DFT results

wurtzite gallium nitride in No. 186, Cd-on-Ga substitution next to a Sc-on-Ga substitution, Q = 0, S = 1/2, point group ~Cs / PBEsol on HSE06 geometries / net spin on all the Cd atoms 0.04 electrons / net spin on all the Ga atoms 0.00 electrons / net spin on all the N atoms 0.95 electrons / net spin on all the Sc atoms 0.01 electrons